{"compound": "Na2FeBr4", "space_group": "Cmmm, no. 65", "method": "DFT (r2SCAN)", "maximum phonon frequency at Γ (simulation cell) [1/cm]": 210.3, "highest spin moment of any atom [μB]": 3.632}